crystal  space group  theory  effective mass of electrons [m_e]
2H-MoTe2  P63/mmc  r²SCAN+D4  0.58